First-principles data

LaRuSn (C2/m) by r2SCAN meta-GGA -> formation energy per atom -0.63 eV atom⁻¹
Ca3LaSn2 (Pmc21) by r2SCAN meta-GGA -> magnetization 0.058 T, spin polarization P at the Fermi energy 90 %
C$_{14}$H$_{13}$N$_3$ (P$\bar{1}$) by r2SCAN+SOC -> SOC-induced valence-band spin splitting 0.00 meV, VB spin-splitting coefficient α 0.00 eV Å, energy separation of the spin-split conduction bands 0.00 meV, conduction-band spin-splitting constant α 0.00 eV Å
MgRh3Zn4 (P4/mmm) by r2SCAN meta-GGA -> interband contribution to ε$_2$ at 0.5 eV 37, interband contribution to ε$_2$ at 0.75 eV 28, interband contribution to ε$_2$ at 1 eV 27, interband contribution to ε$_2$ at 1.25 eV 25, interband contribution to ε$_2$ at 1.5 eV 23, interband contribution to ε$_2$ at 2 eV 19